{"compound": "monoclinic Mg5O6V", "space_group": "C2/m", "system": "(010) facet, 9.0 Å thick film", "method": "mBEEF", "calculated band gap [eV]": 0.00}
{"compound": "Sn3Ge2Se10", "space_group": "C2/m", "system": "sheet, 2 layers", "method": "PBEsol+D3(BJ)", "calculated band gap [eV]": 0.25}
{"compound": "SnGeC5Si", "space_group": "I-4", "method": "HSE06", "calculated band gap [eV]": 1.78}
{"compound": "Cs2OsO2F4", "space_group": "C2/m", "system": "(010) surface, 9.5 Å film", "method": "PBEsol", "calculated band gap [eV]": 0.60}
{"compound": "triclinic Bi3S4Sb3Te5", "space_group": "P1", "method": "sX-LDA", "calculated band gap [eV]": 0.75}
{"compound": "tetragonal CoPd2Pt2", "space_group": "I4/mmm", "system": "(110) facet, 7.6 Å thick film", "method": "HSE06", "calculated band gap [eV]": 0.00}
{"compound": "tetragonal CdSn4Te5", "space_group": "I4/mmm", "system": "(110) facet, 9.4 Å thick film", "method": "HSE06", "calculated band gap [eV]": 0.20}
{"compound": "CaPd2GaGe", "space_group": "P4/nmm", "system": "(100) surface, 8.3 Å film", "method": "mBEEF", "calculated band gap [eV]": 0.00}